Computed values

With DFT-LDA, we obtain for N substituting for S (site 1 of 3) in Pb5CdS3Se3 (space group Pmm2) (1 in 6) a calculated E_LUMO − E_HOMO of 0.000 eV. With HSE, we obtain for Sn-site vanadium in trigonal Ba₃HfSn₂O₉ (space group P-3m1, #164) (1 in 6) a calculated E_LUMO − E_HOMO of 2.932 eV, a total magnetic moment per cell of 1 Bohr magnetons and a largest local magnetic moment (spin contribution) of 0.980 Bohr magnetons. Calculations on Cr substituting for Ge in thortveitite-type In2Ge2O7 (space group C2/m) (1 in 8) with GW (G0W0 from r²SCAN) yield a calculated E_LUMO − E_HOMO of 2.097 eV. Calculations on N substituting for O (next to 4 Cd) in MgCd4O5 (space group I-4) (1 in 20) with r²SCAN yield a calculated E_LUMO − E_HOMO of 0.000 eV. With r²SCAN, we obtain for In(Cu) in stannite-type Cu₂HgSnTe₄ (1 in 8) a calculated E_LUMO − E_HOMO of 0.000 eV. With optB86b-vdW, we obtain for Bi(Pb) in tetragonal SrPbSe₂ (space group P4/mmm, #123) (1 in 8) a calculated E_LUMO − E_HOMO of 0.000 eV. With r²SCAN+rVV10, we obtain for v(Cu)× (site 3 of 3) in popovite (Cu₅As₂O₁₀) (34-atom cell) a calculated E_LUMO − E_HOMO of 0.165 eV. With HSE, we obtain for a neutral Ti-on-Mg antisite in Mg2TiIn3S8 (space group R-3m) (28-atom cell) a calculated E_LUMO − E_HOMO of 0.504 eV, a total magnetic moment per cell of 4 Bohr magnetons and a largest local magnetic moment (spin contribution) of 1.433 Bohr magnetons. With rVV10, we obtain for Xeᵢ× in tetragonal LaBi₂O₄I (space group P4/mmm, #123) (32-atom cell) a calculated E_LUMO − E_HOMO of 0.000 eV. With optPBE-vdW, we obtain for v(Ag)× in hexagonal Ca₂AgZn₂P₃ (space group P6₃/mmc, #194) (48-atom cell) a calculated E_LUMO − E_HOMO of 0.000 eV. With HSE, we obtain for v(Al)× in monoclinic Al₂B₅N₇ (space group Cm, #8) (70-atom cell) a calculated E_LUMO − E_HOMO of 0.156 eV, a total magnetic moment per cell of 3 Bohr magnetons and a largest local magnetic moment (spin contribution) of 0.488 Bohr magnetons. Calculations on orthorhombic Ga₃Al₃As₂Sb₄ (space group Pmm2, #25) with DFT-LDA yield a calculated E_LUMO − E_HOMO of 0.120 eV.